Simulation summary

formula & case & theory & remark & net areal density of Hf atoms added per cycle at 100 °C [atoms/nm²] & net areal density of Si atoms added per cycle at 100 °C [atoms/nm²] & net areal density of Hf atoms added per cycle at 200 °C [atoms/nm²] & net areal density of Si atoms added per cycle at 200 °C [atoms/nm²] & net areal density of Hf atoms added per cycle at 300 °C [atoms/nm²] & net areal density of Si atoms added per cycle at 300 °C [atoms/nm²] \\
\hline
thermal HfSi ALD (HfF4 → SiH4) on the Si-terminated (210) face of HfSi (axis convention b < c < a) & doses: 10 Pa for 2 s then 100 Pa for 10 s, with 5 s purges & a mean-field microkinetic model on optB88-vdW//rev-vdW-DF2 (worse than guessing on published processes) & this model missed its lab check; some by-products' volatility is assumed; no growth of HfSi; that may be false, as this functional puts deposition too far uphill & 0.00 & 0.00 & 0.00 & 0.00 & 0.00 & 0.00 \\